Computed values

Formula	Symmetry	System	Theory	Remark	Result	measured
cubic AlLaO3	#221	-	DFT-PBEsol	-	softest optical mode frequency at q = 0 (negative if unstable) 153.8 cm⁻¹	-
AuLiSb	#129	-	PET-OMat-S (machine-learned potential)	-	cell volume per atom 22.7 Å3/atom	-
PtHfS4	#10	-3.6% biaxial strain in the (100) plane, other dimensions held	PBE+D3(BJ)	doubtful	mean clamped-ion dielectric constant 14.78; directionally averaged long-wavelength refractive index 3.844	-
Li2NbBiO6	R3	-1% biaxial strain in the (0001) plane	DFT-PBEsol	-	cell volume per atom 11.6 Å3/atom	-
Nb5P6	P63/mcm	-	MACE-MPA-0 (machine-learned potential)	-	cell volume per atom 16.4 Å3/atom	-
Ge3Si3N8	#5	-	DFT-PBEsol	-	cell volume per atom 10.4 Å3/atom	-
AgK5Se3	#189	-0.75% biaxial strain in the (0001) plane	PBE+D3(BJ)	-	theoretical bandgap 1.21 eV	-
ilmenite BiNaO3	-	-	PBE+D3	doubtful	directionally averaged hole effective mass (harmonic mean) 4.842 m_e	-
GaCe3	#221	at 1.5 GPa	DFT (LDA)	without LO-TO splitting	highest Γ-point phonon frequency 152 cm⁻¹	-
Ge7Si3	#160	at 2 GPa	GFN1-xTB (tight binding)	-	cell volume per atom 23.0 Å3/atom	-
KAgBr2	P-3m1	-	DFT (LDA)	-	softest optical mode frequency at q = 0 (negative if unstable) 78.14 cm⁻¹	-
MoW3SSe7	#156	-	PBE+D3(BJ)	-	E_f -0.63 eV/atom	-
GaIn3Se3S	#156	-1% biaxial strain in the (0001) plane	PBE+D3(BJ)	-	unit cell dimension a 3.889 angstrom; unit-cell parameter c 16.53 angstrom; mass density 5.238 g/cc; mean nearest-neighbour (NN) spacing 2.577 angstrom; shortest bond length from In to its first coordination sphere 2.540 angstrom; longest In–neighbour distance in the first coordination sphere 2.794 angstrom	-
quartz (SiO2)	#154	-0.8% biaxial strain in the (0001) plane	PBE0@PBE	-	theoretical bandgap 8.34 eV	unstrained SiO2 (quartz, P3121): band gap = 9.0 eV (approximate)
Ga3AlSc2N6	#6	-	DFT-PBEsol	-	cell volume per atom 9.9 Å3/atom	-
GeSi2N4	#6	-1% biaxial strain in the (001) plane	HSE06@PBE	-	theoretical bandgap 4.99 eV	-
Cd7Se2Te5	#160	-	DFT-r2SCAN	-	cell volume per atom 33.4 Å3/atom	-
TaHfSi2	R-3m	-	DFT-r2SCAN	doubtful: it includes the strain energy of another functional's geometry	E_f -0.33 eV/atom	-
Pb3AgLa5	#193	+2.4% biaxial strain in the (10-10) plane, other dimensions held	PBE+D3(BJ)	-	theoretical bandgap 0.00 eV	-
YNbO4	P-4m2	at 1.5 GPa	HSE06@PBE	-	theoretical bandgap 3.86 eV	YNbO4 (C2/c) at ambient pressure: band gap = 4.1 eV
TiHf2GeSi4	#6	+2.4% uniaxial strain along [010], other dimensions held	PET-OMat-S (machine-learned potential)	-	strain energy Es 5.579 meV atom⁻¹; stress along the uniaxial loading direction (positive for tension) 4.208 GPa	-
ZrTaC2	R-3m	-	DFT-PBEsol	-	density of states N(E) averaged over approximately EF ± 0.2 eV 0.284 states/eV per atom; Fermi velocity averaged over the Fermi surface 7.256 10⁵ m/s	-
SnGeF8	C2/m	-	r2SCAN+rVV10	-	theoretical bandgap 4.20 eV	-
SnZrO4	#31	-	rigid-ion Morse (force field)	-	cell volume per atom 12.4 Å3/atom	-
HfSeTe	-	2D form, +2% biaxial strain in its plane	DFT-r2SCAN	-	strain energy Es 7.323 meV atom⁻¹; avg. in-plane σ2D (tension > 0) 1.469 N/m	-
VTiZr2Si4	#25	-	DFT-PBEsol	-	density of states N(E) averaged over approximately EF ± 0.2 eV 0.519 states/eV per atom	-
Ba2InTaO6	P4/mmm	-	MACE-MPA-0 (machine-learned potential)	-	softest optical mode frequency at q = 0 (negative if unstable) -130.9 cm⁻¹	-
Sc3Ni13B2	P6/mmm	-	DFT-PBE	-	E_f -0.40 eV/atom	-
Pb2SiC	#25	-2.4% uniaxial strain along [001]	SCAN	-	density of states N(E) averaged over approximately EF ± 0.2 eV 0.329 states/eV per atom; Fermi velocity averaged over the Fermi surface 9.144 10⁵ m/s	-
WMoS4	-	sheet, -1% biaxial strain in its plane	MACE-MPA-0+D3(BJ) (machine-learned potential)	-	strain energy Es 3.724 meV atom⁻¹; avg. in-plane σ2D (tension > 0) -2.096 N/m	-
VPtTe4	P2/m	at 8 GPa	rev-vdW-DF2	-	total magnetic moment per atom 0.26 Bohr magnetons per atom	-
AgNiMn2Sb2	#160	on the lattice of Mn2NiCuSb2	DFT-PBEsol	-	mean nearest-neighbour (NN) spacing 2.474 angstrom; average nearest-neighbor distance at the 8-coordinate Ag site 2.627 angstrom	-